First-principles data

[optB86b-vdW] monoclinic SnSe₃ (space group P2₁/m): formation energy per atom = -0.17 eV atom⁻¹
[r²SCAN] triclinic CsHPO₃F (cesium hydrogen monofluorophosphate) (space group P1̄): formation energy per atom = -2.29 eV atom⁻¹
[r2SCAN+U] monoclinic Nb₂CoCa₃O₉ (space group P2₁/c): formation energy per atom = -3.06 eV atom⁻¹
[r²SCAN] barite-type potassium perchlorate: formation energy per atom = -0.74 eV atom⁻¹; vs measured: formation enthalpy -433.5 kJ/mol (orthorhombic, 298 K)